First-principles data

[DFT-HSE06] wurtzite AlN (P63mc), Li on Al's site next to O on N's site, charge 0, spin 1/2, about Cs symmetry, nucleus: Al with 4 N at 1.87 to 1.89 Å, 1.89 Å from the atom with the most spin (remark: the isotropic part lacks core polarization): isotropic ²⁷Al hyperfine coupling a = -26.7 MHz, axial ²⁷Al hyperfine coupling b (A∥ = a + 2b) = 1.28 MHz